| Formula | Symmetry | Case | Method | Remark | Result |
|---|---|---|---|---|---|
| Cd$_{3}$S$_{2}$Se | P-3m1 | (11-20) facet, t$_{film}$ = 5.8 Å | DFT (LDA) | - | DOS near E$_{F}$ (about ±0.2 eV) 0.416 states/eV per atom |
| Al$_{2}$CuCo | P4/mmm | Cu$_{\mathrm{Co}}^{0}$ center, pure-element reservoirs, 32-atom supercell | SevenNet-0 (machine-learned potential) | - | formation enthalpy 0.8 eV |
| W (tungsten) | - | (110)-oriented film, thickness of about 11 Å, with substitution of the outermost W by Ti | DFT-PBEsol | - | DOS near E$_{F}$ (about ±0.2 eV) 1.167 states/eV per atom; spin polarisation near the Fermi level -3.25 %; largest single-site spin moment (m$_{max}$) 0.244 μ_B |
| WSeS (tungsten sulfoselenide) | C2/m | atomically thin sheet, thickness of 2 layers | DFT-PBE | - | ionisation energy 5.1 eV |
| MnP | Pnma | (100) surface, 7.7 Å film | DFT-PBEsol | - | magnetic moment per atom 0.8 Bohr magnetons per atom |
| TlBaSiH | P3m1 | (11-20) facet, t$_{film}$ = 4.5 Å | DFT-PBEsol | - | ionisation energy 3.6 eV |
| MoNbSSe$_{3}$ | P3m1 | Fe$_{\mathrm{Mo}}$ center (next to 6 Se), 1/6 substitution | rev-vdW-DF2 | - | ΔE$_{sub}$ 2.1 eV |
| YNbO4 | P2/c | (001) surface, 10.5 Å film | DFT-PBE | doubtful: it includes the strain energy of another functional's geometry | surface energy 0.8 J m⁻² |
| Ru$_{3}$TaTi$_{2}$ | P4/mmm | Ta$_{\mathrm{Ti}}^{0}$ center, pure-element reservoirs, 24-atom supercell | PET-MAD-S 1.6 (machine-learned potential) | - | formation enthalpy 1.0 eV |
| AlInAsP | Pmm2 | Al$_{\mathrm{As}}^{0}$ center, 32 atoms/cell | DFT-PBEsol | doubtful | net μ$_{spin}$ per cell 0.217 μ_B; largest single-site spin moment (m$_{max}$) 0.017 μ_B |
| ZnHg$_{2}$Cd$_{2}$S$_{5}$ | Imm2 | (100) facet, t$_{film}$ = 6.1 Å | revPBE+D3 | - | electron affinity χ 4.1 eV |
| MoP$_{2}$ (molybdenum diphosphide) | Cmc2$_{1}$ | (010) facet, t$_{film}$ = 11.2 Å | DFT-r2SCAN | - | vacuum work function 4.9 eV |